Relaxed structures from a DFT study of these cases:
- bulk wurtzite Al0.86B0.14N; ordered alloy with zigzag chains of the rarer cation, stress-free
- bulk rock-salt NbN; stress-free
- a shorted capacitor of wurtzite Al0.86B0.14N (0001) between Nb-ended NbN(111) electrodes; 8 cation planes thick, ordered alloy with zigzag chains of the rarer cation, rock-salt NbN strained to fit the film, single domain

They can include metastable forms, forms that only their symmetry keeps from distorting, and reference structures, such as a clean host or a free molecule. Many lattices were held, and may come from another functional. Learned potentials proposed many of the starting structures, and made any amorphous part.

A periodic stack of film and electrode (48 Al, 8 B, 77 N and 28 Nb atoms), relaxed in r2SCAN+rVV10 with its third lattice vector free:
161
Lattice="8.0151 0 0 -4.021 6.9563 0 2.3475 -0.3519 30.1704" pbc="T T T"
Al 2.005 1.802 0.02
Al -1.35 5.889 0.002
B 4.19 6.562 0.203
N 5.084 0.852 1.737
N 1.528 4.857 1.73
N 4.078 6.848 1.694
N -0.725 2.853 1.777
N 4.351 3.835 1.822
N 2.047 1.662 1.909
N -1.434 6.002 1.888
Al 6.827 1.155 2.344
Al 3.836 2.135 2.338
Al -1.921 4.203 2.332
Al 3.283 5.233 2.348
B 1.529 0.203 2.403
Al 1.003 3.172 2.368
Al 0.376 6.191 2.363
N 1.377 0.156 4.041
N 6.894 1.048 4.242
N 3.867 2.158 4.223
N 1.057 3.22 4.235
N -1.864 4.14 4.213
N 3.341 5.387 4.249
N 0.372 6.184 4.229
B 3.918 6.843 4.736
Al 5.081 0.851 4.795
Al 2.102 1.767 4.752
Al -0.678 2.823 4.783
Al 4.398 3.877 4.761
Al 1.593 4.91 4.805
Al -1.401 5.863 4.753
N 4.056 6.873 6.43
N -0.714 2.887 6.646
N 4.368 3.829 6.634
N 5.081 0.854 6.656
N 2.077 1.643 6.657
N 1.574 4.867 6.667
N -1.461 5.983 6.659
B 1.512 0.186 7.139
Al 6.847 1.162 7.185
Al 3.837 2.129 7.192
Al 1.037 3.15 7.199
Al -1.911 4.21 7.194
Al 3.339 5.273 7.182
Al 0.351 6.186 7.21
N 1.374 0.16 8.846
N 6.894 1.052 9.088
N 3.856 2.17 9.06
N 1.065 3.204 9.062
N 6.145 4.145 9.058
N 3.356 5.39 9.088
N 0.35 6.179 9.074
B 7.943 -0.106 9.559
Al 5.07 0.852 9.622
Al 2.101 1.763 9.597
Al -0.671 2.831 9.618
Al 4.4 3.873 9.618
Al 1.59 4.903 9.619
Al -1.416 5.868 9.601
N 8.083 -0.076 11.258
N 5.072 0.862 11.488
N 2.087 1.645 11.499
N -0.705 2.902 11.482
N 4.379 3.817 11.482
N 1.575 4.856 11.492
N -1.46 5.985 11.506
B 1.536 0.202 11.939
Al 6.829 1.189 11.98
Al 3.336 5.25 11.972
Al 3.842 2.132 12.087
Al 1.038 3.146 12.078
Al 6.108 4.204 12.071
Al 0.367 6.188 12.059
N 1.354 0.172 13.665
B 7.895 -0.11 13.95
N 6.911 1.027 13.914
N 1.07 3.199 13.941
N 6.155 4.128 13.931
N 3.374 5.427 13.9
N 0.365 6.186 13.913
N 3.866 2.192 13.958
Al -1.41 5.867 14.427
Al 2.113 1.778 14.54
Al 1.596 4.907 14.526
Al 5.059 0.845 14.568
Al 7.356 2.816 14.571
Al 4.421 3.906 14.587
N -1.473 6.03 16.273
N 4.991 0.837 16.41
N 2.102 1.633 16.443
N 7.275 2.845 16.411
N 4.392 3.944 16.442
N 1.569 4.808 16.361
B 1.995 0.234 17.007
Al 0.345 6.079 16.993
Al 1.002 3.117 17.145
Al 6.186 4.265 17.119
Al 3.908 2.23 17.195
Al 3.162 5.13 17.329
Al 6.539 1.36 17.368
N 1.61 -0.014 18.404
N -0.338 4.909 18.436
Nb 7.685 0.125 19.506
Nb 2.459 1.265 19.759
Nb 5.99 5.236 19.785
Nb 5.294 2.153 19.856
Nb 0.199 3.349 19.852
Nb 3.132 4.164 19.873
Nb 0.793 6.11 19.902
N 6.051 0.593 20.962
N 0.744 1.499 20.955
N 6.518 3.479 21.016
N 4.18 5.562 21.036
N 3.618 2.514 21.135
N 1.427 4.493 21.123
Nb 9.515 -0.135 22.175
Nb 4.856 3.862 22.247
Nb 4.205 0.786 22.25
Nb -0.397 4.95 22.268
Nb 2.433 5.973 22.305
Nb 7.144 1.87 22.392
Nb 1.895 2.806 22.421
N 7.78 0.135 23.524
N 3.103 4.269 23.549
N 2.503 1.141 23.646
N 5.293 2.213 23.622
N 0.187 3.297 23.604
N 5.941 5.136 23.676
N 0.773 6.148 23.721
Nb 6.066 0.592 24.902
Nb 8.725 1.519 24.918
Nb 3.496 2.599 24.906
Nb 6.574 3.348 24.957
Nb 1.421 4.376 24.977
Nb 4.192 5.564 25.002
Nb -1.009 6.533 25.01
N 4.266 0.916 26.169
N 4.828 3.813 26.157
N -0.352 4.848 26.196
N 2.359 5.847 26.195
N 9.449 -0.03 26.342
N 1.891 2.654 26.399
N 7.09 1.853 26.451
Nb 7.655 0.068 27.393
Nb 3.055 4.194 27.358
Nb 5.925 5.101 27.496
Nb 0.658 6.274 27.52
Nb 5.331 2.224 27.587
Nb 0.222 3.308 27.588
Nb 2.678 1.124 27.769
N 8.791 1.207 29.009
N 2.665 5.903 29.325
N 3.31 2.828 29.413
N 3.688 -0.191 29.615
N 6.031 1.9 29.65
N 0.431 3.885 29.675
N 5.718 5.189 29.75
Al 7.311 0.63 30.03
Al 3.948 4.604 29.964
Al 1.57 2.532 30.067
Al 6.675 3.581 30.067
